Relaxed structures from a DFT study of Ga on Si's site at the perfect screw dislocation in SiC (F-43m)

They can include metastable forms and reference structures, such as a clean host or a free molecule. Learned potentials proposed many of the starting structures, and made any amorphous part.

The defect in the dipole's cell (C288GaSi287, charge -1), relaxed in r2SCAN:
576
Lattice="16.3671 -15.1168 1.5399 15.8743 15.1168 -1.5401 0 0 12.3218" pbc="T T T"
Si 23.153 7.872 -0.749
C 10.642 7.187 -0.562
C 21.36 7.281 -0.593
C 19.575 4.78 -0.45
Si 10.644 5.305 -0.514
Si 12.423 7.83 -0.46
Si 19.55 10.426 -0.461
C 14.236 4.708 -0.379
Si 16.013 5.355 -0.375
C 16 7.245 -0.409
Si 17.779 7.893 -0.44
C 12.421 9.715 -0.431
C 17.769 9.783 -0.399
Si 14.193 10.365 -0.363
Si 14.266 2.82 -0.269
C 14.175 12.251 -0.253
Si 15.936 12.911 -0.223
C 10.921 -0.392 0.049
Si 17.865 0.327 -0.034
Si 31.343 0.307 0.016
C 15.882 14.797 -0.029
Si 4.423 0.37 0.067
C 19.769 -2.81 0.313
Si 10.876 -2.28 0.297
C 4.374 2.25 0.298
Si 27.684 2.779 0.322
Si 21.543 -2.138 0.356
C 25.909 2.115 0.411
C 9.126 -2.989 0.523
Si 6.147 2.87 0.505
Si 9.094 -4.817 0.601
C 6.143 4.755 0.585
C 23.404 -5.35 0.675
Si 24.063 5.352 0.693
C 24.068 7.24 0.737
C 7.284 -5.36 0.84
Si 7.938 5.34 0.819
C 7.944 7.227 0.777
Si 25.187 -4.743 0.916
C 22.272 4.802 0.917
Si 9.738 7.828 0.933
C 25.173 -2.823 0.993
Si 22.249 2.937 0.995
Si 20.463 7.908 0.986
C 20.459 9.801 1.033
Si 5.422 -2.135 1.143
C 8.27 -0.461 1.122
C 9.805 2.144 1.078
C 11.553 4.683 1.071
Si 13.333 5.326 1.136
Si 18.687 5.386 1.11
C 13.323 7.213 1.098
C 18.678 7.277 1.083
Si 15.101 7.86 1.132
Si 11.518 10.343 1.095
C 3.649 -2.797 1.2
Si 26.957 -2.252 1.215
C 20.496 2.366 1.195
Si 11.578 2.795 1.181
C 16.909 4.738 1.173
C 15.09 9.747 1.169
Si 16.865 10.398 1.169
C 15.164 2.193 1.308
Si 16.937 2.845 1.282
C 16.837 12.285 1.282
C 26.861 -0.376 1.453
C 18.648 -0.338 1.538
Si 1.753 0.34 1.548
Si 9.947 0.266 1.464
Si 15.224 0.304 1.513
Si 28.657 0.279 1.542
Ga 20.476 0.368 1.468
C 13.467 -0.351 1.558
C 5.317 -0.255 1.576
C 15.412 -12.922 1.746
Si 13.517 -2.236 1.749
Si 17.176 -12.265 1.771
C 17.069 -2.852 1.772
Si 18.834 -2.172 1.783
C 28.603 2.161 1.807
Si 3.475 2.877 1.841
C 17.155 -10.379 1.878
Si 13.572 -9.796 1.915
Si 18.93 -9.731 1.941
Si 15.342 -7.26 1.92
C 15.33 -5.377 1.884
Si 17.105 -4.725 1.884
C 11.752 -2.888 1.853
C 11.792 -10.443 1.979
C 13.564 -7.909 1.954
C 18.926 -7.846 1.968
C 20.707 -5.317 2.019
Si 11.763 -4.772 1.958
Si 8.18 -2.249 2.01
Si 9.984 -7.284 2.12
Si 20.709 -7.203 2.066
C 9.985 -5.405 2.121
Si 22.499 -4.688 2.15
C 22.512 -2.794 2.059
Si 6.997 0.446 2.106
C 7.053 2.309 2.098
Si 24.971 2.796 2.094
C 24.979 4.693 2.159
Si 23.155 7.879 2.331
Si 6.377 -4.695 2.443
C 8.859 4.697 2.433
C 26.108 -5.411 2.473
C 6.385 -2.792 2.538
Si 23.106 0.424 2.498
C 23.171 2.299 2.489
Si 8.86 2.805 2.497
Si 21.36 5.394 2.498
C 10.638 7.204 2.519
C 21.362 7.282 2.493
Si 24.304 -2.249 2.582
Si 10.646 5.315 2.566
Si 12.421 7.836 2.62
Si 17.778 7.89 2.641
C 12.414 9.723 2.649
Si 19.548 10.421 2.619
C 27.878 -2.89 2.739
Si 19.604 2.885 2.734
C 14.232 4.703 2.701
C 19.575 4.779 2.65
Si 16.011 5.352 2.704
C 15.999 7.242 2.672
C 17.768 9.779 2.682
Si 14.189 10.369 2.717
Si 2.728 -2.174 2.806
Si 29.64 -2.236 2.843
C 12.481 2.16 2.784
C 17.833 2.226 2.84
Si 14.258 2.813 2.812
C 14.166 12.256 2.828
Si 15.93 12.912 2.86
C 29.598 -0.351 3.032
Si 12.533 0.278 3.048
Si 17.861 0.329 3.037
C 10.728 -0.376 3.135
C 2.631 -0.291 3.055
C 16.106 -0.323 3.091
C 21.51 -0.298 3.128
Si 26.076 0.264 3.126
Si 31.347 0.308 3.079
Si 4.365 0.361 3.14
C 15.869 14.798 3.055
C 18.077 -12.89 3.289
Si 14.501 -12.301 3.32
C 14.414 -2.869 3.306
Si 16.179 -2.208 3.274
C 14.477 -10.413 3.431
Si 16.254 -9.761 3.427
Si 14.437 -4.752 3.415
C 19.772 -2.802 3.393
Si 10.834 -2.252 3.377
C 4.372 2.251 3.379
Si 27.695 2.795 3.412
C 19.828 -10.357 3.489
C 16.244 -7.875 3.461
Si 12.668 -7.286 3.512
Si 18.024 -7.225 3.491
C 12.663 -5.402 3.484
C 18.015 -5.341 3.451
Si 19.797 -4.686 3.512
Si 21.557 -2.139 3.468
C 24.412 -0.465 3.464
C 25.928 2.144 3.514
Si 10.89 -9.811 3.566
Si 21.608 -9.724 3.63
C 10.888 -7.926 3.615
C 21.608 -7.845 3.64
C 9.044 -2.819 3.6
Si 6.136 2.925 3.595
Si 9.064 -4.743 3.678
C 6.139 4.784 3.672
Si 23.4 -7.245 3.801
C 23.406 -5.365 3.755
Si 24.054 5.335 3.769
C 24.061 7.228 3.813
C 7.279 -5.343 3.922
Si 7.942 5.346 3.901
C 7.945 7.231 3.86
Si 25.216 -4.819 3.993
C 22.262 4.752 4.003
Si 9.738 7.829 4.032
C 25.253 -2.995 4.071
Si 22.264 2.858 4.078
Si 20.457 7.905 4.067
C 20.452 9.793 4.116
Si 5.423 -2.157 4.222
C 9.785 2.117 4.18
C 11.547 4.674 4.151
Si 13.33 5.321 4.216
Si 18.682 5.388 4.191
C 13.321 7.211 4.176
C 18.674 7.275 4.168
Si 15.101 7.859 4.211
C 15.091 9.748 4.247
Si 11.517 10.339 4.187
Si 16.866 10.399 4.248
C 3.649 -2.808 4.279
Si 26.998 -2.282 4.296
C 20.492 2.247 4.287
Si 11.568 2.78 4.268
C 16.906 4.737 4.255
C 15.163 2.194 4.386
Si 16.935 2.846 4.357
C 16.841 12.288 4.36
C 27.051 -0.393 4.542
Si 20.554 0.359 4.532
C 13.463 -0.355 4.611
C 5.259 -0.29 4.633
C 18.78 -0.287 4.615
Si 1.75 0.34 4.639
Si 15.214 0.304 4.579
Si 28.741 0.278 4.627
Si 6.979 0.419 4.622
Si 9.901 0.241 4.722
C 15.412 -12.923 4.823
Si 17.176 -12.267 4.849
Si 13.513 -2.24 4.818
C 11.747 -2.896 4.911
C 17.085 -2.831 4.854
Si 18.857 -2.168 4.865
C 28.622 2.163 4.887
Si 3.474 2.877 4.924
C 17.155 -10.381 4.958
Si 13.576 -9.79 4.998
Si 18.93 -9.734 5.021
C 13.568 -7.903 5.037
C 18.923 -7.85 5.049
Si 15.346 -7.255 5.001
C 15.336 -5.369 4.966
Si 11.76 -4.778 5.026
Si 17.114 -4.716 4.965
C 11.799 -10.433 5.064
Si 20.706 -7.213 5.145
C 20.7 -5.33 5.098
C 22.495 -2.836 5.129
C 24.39 -0.475 5.14
Si 9.98 -7.291 5.182
C 9.98 -5.41 5.17
Si 22.491 -4.714 5.229
C 7.042 2.241 5.156
Si 24.956 2.794 5.176
C 24.968 4.691 5.241
Si 8.173 -2.301 5.267
Si 23.151 7.868 5.411
Si 6.366 -4.709 5.532
Si 24.296 -2.305 5.487
C 8.85 4.689 5.511
C 26.106 -5.41 5.585
C 6.366 -2.82 5.641
C 8.262 -0.471 5.607
C 23.163 2.238 5.593
Si 8.84 2.797 5.575
Si 10.644 5.304 5.647
Si 21.358 5.39 5.569
C 10.642 7.187 5.598
C 21.359 7.274 5.568
C 19.579 4.76 5.721
Si 12.424 7.83 5.701
Si 17.778 7.893 5.723
C 12.421 9.714 5.73
Si 19.55 10.426 5.7
C 27.875 -2.896 5.843
Si 19.596 2.871 5.821
C 14.235 4.708 5.783
Si 16.012 5.355 5.785
C 16 7.245 5.753
C 17.769 9.783 5.764
Si 14.193 10.365 5.797
Si 2.733 -2.169 5.885
Si 29.636 -2.239 5.936
C 12.498 2.164 5.866
C 17.826 2.225 5.921
Si 14.265 2.821 5.891
C 14.176 12.251 5.908
Si 15.936 12.911 5.938
Si 26.021 0.238 6.028
C 29.597 -0.354 6.146
C 2.661 -0.285 6.14
C 21.378 -0.293 6.14
Si 12.615 0.278 6.127
Si 17.872 0.337 6.112
Si 23.098 0.411 6.124
C 15.883 14.797 6.131
C 10.92 -0.392 6.212
C 16.11 -0.32 6.159
Si 31.343 0.307 6.178
Si 4.423 0.37 6.228
C 18.074 -12.89 6.371
Si 14.509 -12.295 6.401
C 14.409 -2.861 6.385
Si 16.178 -2.205 6.353
C 14.482 -10.41 6.511
Si 16.256 -9.759 6.507
C 16.246 -7.874 6.541
C 18.015 -5.341 6.532
Si 14.434 -4.748 6.496
C 19.771 -2.811 6.477
Si 10.876 -2.281 6.458
Si 21.547 -2.158 6.539
C 4.374 2.25 6.459
Si 27.684 2.779 6.483
C 19.828 -10.356 6.571
Si 10.884 -9.807 6.647
Si 12.664 -7.282 6.593
Si 18.025 -7.225 6.572
C 12.656 -5.395 6.565
Si 19.797 -4.695 6.594
C 25.907 2.116 6.571
Si 21.607 -9.717 6.721
C 10.879 -7.914 6.695
C 21.609 -7.838 6.725
C 9.126 -2.991 6.685
Si 6.147 2.87 6.666
C 6.143 4.755 6.746
C 23.404 -5.351 6.838
Si 9.093 -4.819 6.762
Si 23.404 -7.239 6.885
Si 24.06 5.342 6.853
C 7.945 7.224 6.938
C 24.063 7.232 6.898
C 7.283 -5.363 7.001
Si 7.939 5.338 6.98
Si 25.187 -4.744 7.077
C 22.259 4.782 7.079
Si 9.738 7.827 7.094
Si 20.462 7.905 7.146
C 25.17 -2.823 7.156
C 9.804 2.144 7.239
Si 22.255 2.918 7.154
C 11.552 4.683 7.232
C 18.678 7.272 7.244
C 20.459 9.798 7.194
Si 5.421 -2.136 7.304
C 8.269 -0.462 7.282
Si 11.577 2.795 7.342
C 16.908 4.737 7.335
Si 13.332 5.326 7.297
Si 18.686 5.381 7.27
C 13.322 7.213 7.259
Si 15.1 7.86 7.293
C 15.09 9.748 7.33
Si 11.519 10.342 7.255
Si 16.864 10.399 7.33
C 3.649 -2.798 7.361
Si 26.956 -2.253 7.376
C 20.49 2.252 7.37
Si 16.934 2.847 7.443
C 16.837 12.286 7.443
C 15.164 2.194 7.469
C 26.856 -0.377 7.615
Si 9.946 0.266 7.625
Si 20.486 0.358 7.618
C 13.471 -0.351 7.72
C 5.317 -0.255 7.737
C 18.748 -0.292 7.7
Si 1.753 0.341 7.709
Si 15.227 0.307 7.675
Si 28.656 0.279 7.704
C 15.412 -12.922 7.907
Si 17.176 -12.265 7.932
C 17.083 -2.833 7.932
Si 13.519 -2.236 7.91
Si 18.852 -2.174 7.95
C 17.155 -10.379 8.039
C 15.335 -5.37 8.045
Si 17.112 -4.718 8.045
C 11.753 -2.889 8.014
C 28.602 2.161 7.968
Si 3.475 2.877 8.001
C 11.792 -10.442 8.14
Si 13.573 -9.795 8.076
Si 18.93 -9.732 8.102
C 13.565 -7.906 8.115
C 18.926 -7.846 8.129
Si 15.345 -7.256 8.08
Si 11.763 -4.773 8.119
Si 20.709 -7.205 8.228
C 20.707 -5.318 8.182
C 22.509 -2.796 8.223
Si 8.18 -2.249 8.171
Si 9.982 -7.288 8.281
C 9.984 -5.408 8.282
Si 22.5 -4.695 8.315
Si 6.997 0.445 8.267
C 7.053 2.309 8.259
Si 24.977 2.801 8.256
C 24.979 4.695 8.32
Si 23.154 7.877 8.492
C 26.109 -5.411 8.634
Si 6.376 -4.696 8.604
Si 23.118 0.44 8.644
C 8.859 4.696 8.594
C 6.384 -2.793 8.699
Si 24.304 -2.251 8.746
C 23.174 2.307 8.652
Si 8.86 2.805 8.658
Si 10.646 5.315 8.728
Si 21.362 5.391 8.662
C 10.638 7.204 8.68
C 21.362 7.278 8.652
C 19.581 4.763 8.802
C 15.999 7.242 8.832
Si 12.421 7.836 8.781
Si 17.777 7.891 8.8
C 12.414 9.723 8.81
C 17.768 9.779 8.841
Si 19.548 10.42 8.779
C 27.879 -2.89 8.899
C 12.48 2.16 8.945
Si 19.598 2.874 8.913
C 14.231 4.703 8.862
Si 16.01 5.352 8.866
Si 14.189 10.369 8.878
Si 2.728 -2.174 8.967
Si 29.641 -2.236 9.003
C 17.829 2.227 9.003
Si 14.257 2.814 8.973
C 14.166 12.256 8.989
Si 15.93 12.913 9.02
C 29.599 -0.351 9.191
C 2.631 -0.291 9.216
C 16.124 -0.32 9.242
C 21.438 -0.254 9.166
Si 12.532 0.278 9.208
Si 17.876 0.338 9.211
Si 31.348 0.308 9.239
C 15.869 14.799 9.216
C 10.727 -0.376 9.295
Si 26.071 0.265 9.287
Si 4.365 0.361 9.301
C 18.077 -12.89 9.45
Si 16.184 -2.205 9.438
Si 14.501 -12.301 9.481
C 14.419 -2.865 9.466
Si 10.833 -2.252 9.538
C 4.371 2.251 9.54
C 14.477 -10.412 9.591
C 19.828 -10.357 9.65
Si 16.254 -9.76 9.588
C 16.245 -7.874 9.622
C 12.665 -5.4 9.645
C 18.016 -5.337 9.612
Si 14.439 -4.75 9.577
C 19.772 -2.798 9.557
Si 21.547 -2.131 9.62
C 24.398 -0.464 9.63
Si 27.695 2.794 9.573
Si 10.891 -9.809 9.727
Si 12.668 -7.285 9.673
Si 18.025 -7.224 9.653
Si 19.799 -4.687 9.677
C 25.927 2.144 9.675
Si 21.608 -9.725 9.791
C 10.889 -7.925 9.776
C 21.608 -7.846 9.801
Si 9.064 -4.744 9.839
C 9.044 -2.82 9.76
Si 6.136 2.925 9.756
C 6.139 4.784 9.834
C 23.409 -5.37 9.915
Si 24.056 5.338 9.933
Si 23.401 -7.249 9.961
C 7.945 7.23 10.021
C 24.062 7.23 9.975
C 7.278 -5.345 10.082
Si 7.942 5.346 10.063
Si 25.217 -4.82 10.154
C 25.253 -2.994 10.231
Si 22.266 2.865 10.249
C 22.264 4.757 10.165
Si 9.738 7.829 10.193
Si 20.458 7.906 10.227
C 9.785 2.117 10.341
C 11.546 4.674 10.312
Si 18.682 5.389 10.348
C 13.321 7.211 10.337
C 18.675 7.276 10.322
C 20.452 9.794 10.276
Si 11.517 10.34 10.348
C 3.649 -2.808 10.439
Si 5.423 -2.157 10.382
Si 11.567 2.78 10.43
C 16.907 4.737 10.414
Si 13.33 5.321 10.378
Si 15.101 7.859 10.372
C 15.091 9.748 10.408
Si 16.866 10.4 10.408
Si 26.999 -2.281 10.455
C 15.162 2.194 10.546
C 20.494 2.25 10.452
Si 16.934 2.846 10.526
C 16.841 12.288 10.52
C 27.053 -0.393 10.698
Si 15.216 0.304 10.735
Si 20.555 0.361 10.689
C 13.464 -0.354 10.764
C 5.259 -0.29 10.793
C 18.78 -0.285 10.777
Si 1.75 0.341 10.8
Si 28.742 0.278 10.786
Si 6.979 0.419 10.783
Si 9.9 0.241 10.882
C 15.412 -12.922 10.984
Si 17.176 -12.267 11.01
C 17.086 -2.829 11.016
Si 13.513 -2.239 10.978
Si 18.857 -2.164 11.035
C 28.622 2.163 11.047
C 17.154 -10.381 11.118
C 15.337 -5.368 11.128
Si 17.114 -4.715 11.128
C 11.747 -2.895 11.07
Si 3.474 2.877 11.085
C 11.799 -10.433 11.225
Si 13.576 -9.79 11.159
Si 18.93 -9.734 11.182
C 13.568 -7.902 11.198
C 18.924 -7.85 11.209
Si 15.346 -7.254 11.163
Si 11.761 -4.778 11.187
Si 9.981 -7.29 11.344
Si 20.707 -7.212 11.306
C 9.98 -5.409 11.331
C 20.701 -5.33 11.259
C 22.497 -2.84 11.277
C 24.404 -0.471 11.305
C 7.042 2.241 11.317
Si 24.955 2.797 11.342
Si 22.493 -4.714 11.385
Si 8.174 -2.3 11.428
C 24.971 4.695 11.403
Si 24.297 -2.301 11.648
C 26.106 -5.41 11.746
Si 6.366 -4.709 11.693
Si 8.84 2.797 11.737
C 8.85 4.689 11.673
Si 21.359 5.399 11.733
C 6.366 -2.82 11.801
C 8.262 -0.47 11.768
C 23.168 2.244 11.756
C 27.875 -2.896 12.003
Si 2.733 -2.169 12.046
C 12.499 2.164 12.026
Si 19.598 2.893 11.99
Si 29.636 -2.239 12.096
C 17.828 2.223 12.083
C 21.428 -0.328 12.196
Si 26.026 0.238 12.188
C 29.597 -0.354 12.305
C 2.661 -0.284 12.301
C 16.095 -0.32 12.309
Si 12.616 0.278 12.286
Si 23.098 0.407 12.276
C 18.074 -12.89 12.531
C 14.405 -2.863 12.545
Si 16.174 -2.205 12.517
Si 14.509 -12.296 12.562
C 14.482 -10.41 12.672
C 19.828 -10.356 12.731
Si 16.256 -9.76 12.668
C 16.246 -7.875 12.702
Si 18.025 -7.225 12.732
C 12.655 -5.395 12.725
C 18.015 -5.342 12.693
Si 14.433 -4.749 12.657
Si 10.885 -9.805 12.808
Si 12.664 -7.282 12.754
Si 19.797 -4.69 12.755
Si 21.607 -9.717 12.881
C 10.88 -7.913 12.856
C 21.609 -7.838 12.886
Si 23.403 -7.238 13.045
